Computed values

## Sn2LaKO6 [P4/mmm, no. 123], -1% biaxial strain in the (110) plane
PBE results
average electron effective mass: 0.21 m0

## MgFBr [P63/mmc], +2.4% uniaxial strain along [1-100], other dimensions held
PBEsol results
average electron effective mass: 0.38 m0

## CdZn2S3 [Cmc21, no. 36]
LDA results
average electron effective mass: 0.14 m0

## Ti2N2O [Imm2, no. 44], on the lattice of Ge2N2O
r²SCAN results
average electron effective mass: 0.61 m0

## Ge2SnN4 [Pm, no. 6]
PBE results
average electron effective mass: 0.20 m0

## cubic InAgCs2Cl6, +4.5% biaxial strain in the (001) plane
PBEsol results
average electron effective mass: 0.38 m0

## monoclinic NaN3, at 3 GPa
GLLB-SC results
average electron effective mass: 1.39 m0

## TaAlO4 [Cmc21, no. 36], +1.5% biaxial strain in the (001) plane
PBE results
remark: doubtful
average electron effective mass: 2.28 m0

## Mo4SSe4Te3 [Pm, no. 6]
rVV10 results
average electron effective mass: 0.65 m0

## InGaS3 [R32]
PBEsol results
average electron effective mass: 0.07 m0

## In3Se2S, sheet
PBEsol results
average electron effective mass: 0.20 m0

## CrO [P42/mmc, no. 131], -1.6% biaxial strain in the (001) plane
SCAN results
average electron effective mass: 0.82 m0

## GeSi3O8 [C2, no. 5], -1% biaxial strain in the (001) plane
r²SCAN results
average electron effective mass: 0.58 m0

## TiCdTl2Te4 [I-42m, no. 121]
GLLB-SC results
average electron effective mass: 0.35 m0

## Ti2HfBa3O9 [P4/mmm, no. 123], at 15 GPa
PBEsol results
average electron effective mass: 0.58 m0

## Bi2Ba2O5 [P21/c, no. 14], -1.2% biaxial strain in the (001) plane
PBE results
average electron effective mass: 0.70 m0

## Cd3ZnTe4 [Cm], -3% biaxial strain in the (001) plane
LDA results
average electron effective mass: 0.07 m0

## ZnCd3SeTe3 [R3m, no. 160], at 0.5 GPa
r²SCAN results
average electron effective mass: 0.10 m0

## vacancy-ordered double perovskite Cs2TeCl6 [Fm-3m], +2% biaxial strain in the (001) plane, other dimensions held
LDA results
average electron effective mass: 0.67 m0

## tetragonal SiS2 [I-42d, no. 122]
GLLB-SC results
average electron effective mass: 0.51 m0

## orthorhombic SrH2
WC results
average electron effective mass: 0.57 m0

## TaAg2SbO6 [R-3, no. 148], +1.8% shear strain between [1-100] and [0001]
PBEsol results
average electron effective mass: 0.29 m0

## rutile GeO2 [P42/mnm, no. 136], +2% uniaxial strain along [001], other dimensions held
LDA results
average electron effective mass: 0.21 m0

## GaScN2 [P3m1, no. 156], at 5 GPa
revPBE results
average electron effective mass: 0.23 m0